First-principles data

Q: What does r2SCAN-D4//PBE0-D3(BJ) give for the gas-phase reaction SiMe2(OMe)2 + HF → SiMe2F(OMe) + MeOH (remark: not checked against measurements)?
A: The enthalpy of reaction at 298 K is -45.1 kJ/mol.

Q: What does r2SCAN-D4//PBE0-D3(BJ) give for the gas-phase reaction B(tBu)3 → BH(tBu)2 + Me2C=CH2 (remark: not checked against measurements)?
A: The enthalpy of reaction at 298 K is 28.2 kJ/mol.

Task: estimate the ωB97M-V//PBE0-D3(BJ) result for the gas-phase reaction CHCCHCHCHO → CHCCHCHCO + H.
Answer: enthalpy of reaction at 298 K 339.5 kJ/mol

Q: What does CCSD(T)//ωB97X-D3(BJ) give for the metathesis reaction GaF3 + Al(C2H5)3 → Ga(C2H5)F2 + Al(C2H5)2F in the gas phase (remark: not checked against measurements)?
A: The ΔH_rxn at 298 K is -149.3 kJ/mol.

Q: What does ωB97M-V//PBE0-D3(BJ) give for the gas-phase reaction In(NiPr2)3 → InH(NiPr2)2 + iPrN=CMe2 (remark: not checked against measurements)?
A: The enthalpy of reaction at 298 K is 67.5 kJ/mol, the Gibbs free energy of reaction at 298 K and 1 bar is 2 kJ/mol, the Gibbs free energy of reaction at 500 K and 1 bar is -44 kJ/mol and the Gibbs free energy of reaction at 700 K and 1 bar is -90 kJ/mol.

Task: estimate the PBE0-D3(BJ)//ωB97X-D3(BJ) result for the gas-phase ligand exchange WOCl4 + Zn(C2H5)2 → WO(C2H5)Cl3 + Zn(C2H5)Cl (remark: not checked against measurements).
Answer: ΔH_rxn at 298 K -73.6 kJ/mol

Q: What does PBE0-D3(BJ) give for the gas-phase reaction Te(tBu)2 + NH3 → Te(tBu)(NH2) + isobutane (remark: not checked against measurements)?
A: The enthalpy of reaction at 298 K is 11.4 kJ/mol and the ΔrS(298 K, 1 bar) is 27 J/(mol K).

Task: estimate the rev-vdW-DF2//PBE0-D3(BJ) result for the gas-phase reaction BH2OCH(CH2N(CH3)2)(CH3) → CH3N(CH3)CH2CHCH2 + BH2OH (remark: not checked against measurements).
Answer: enthalpy of reaction at 298 K 110.5 kJ/mol